compound, case, theory, remark, oxygen-17 quadrupolar coupling C_Q [MHz]
amorphous In-Ga-Zn oxide (In:Ga:Zn = 2:3:1), "O atom (bonded to 2 Ga and 1 Zn at 1.85 to 2.11 Å), defect-free, quenched sample 3", LAK on r2SCAN geometries, such values missed their lab check; a learned potential made the glass, 4.88
amorphous phase of In-Ga-Zn-O with 5:1:6 cation stoichiometry, "O atom (bonded to 4 Zn; 2.62 Å from the defect) at interstitial H (charge -1; as H on metal; nearest metals Zn at 1.7 Å, In at 1.9 Å, Zn at 2.2 Å, Zn at 3.3 Å and Zn at 3.3 Å)", HSE06 on r2SCAN geometries, such values missed their lab check; a learned potential made the glass; usually not the lowest form at this charge, 0.99